{"formula": "monoclinic Ti2Nb2CN3", "sg": "C2/m", "case": "(010) face, 7.6 Å film", "xc": "DFT (r2SCAN)", "work function [eV]": 3.23}
{"formula": "trigonal Sc2Pd3Al", "sg": "P-3m1", "case": "(10-10) face, 11.7 Å film", "xc": "DFT-PBEsol", "work function [eV]": 3.88}
{"formula": "tetragonal YLu2AlN", "sg": "P4/mmm", "xc": "DFT (LDA)", "optical reflectance for 589 nm light [%]": 55.63, "refractive index at a wavelength of 589 nm": 4.523, "imaginary part of the refractive index at 589 nm": 3.205, "refractive index at a wavelength of 193 nm": 1.248, "imaginary part of the refractive index at 193 nm": 1.678}
{"formula": "tetragonal Ti2Ga3", "sg": "P4/m", "case": "(110) face, 4.4 Å film", "xc": "DFT-PBEsol", "work function [eV]": 3.84}